Computed values

- Y3Zn2 (#123): r2SCAN electrons outside the atoms per formula unit 0.13
- Zr6IrPd (#139): r2SCAN electrons outside the atoms per formula unit 0.24
- Y5Zn2Te (#140): r2SCAN electrons outside the atoms per formula unit 0.24
- Y12Pd6Bi (#204): r2SCAN electrons outside the atoms per formula unit 0.46
- Ti8CN3 (#12): r2SCAN electrons outside the atoms per formula unit 0.11
- ScZr5 (P-62m): r2SCAN electrons outside the atoms per formula unit 0.05
- Y5Al2Bi (#140): r2SCAN electrons outside the atoms per formula unit 0.12
- CeMg12 (#139): r2SCAN electrons outside the atoms per formula unit 8.09
- Ba5In2Sb (#140): r2SCAN electrons outside the atoms per formula unit 0.09
- Mg14NbBi (P-6m2): r2SCAN electrons outside the atoms per formula unit 0.31
- Sc3Cu4 (#139): r2SCAN electrons outside the atoms per formula unit 0.17
- Ti8Ni3Ru (#123): r2SCAN electrons outside the atoms per formula unit 0.66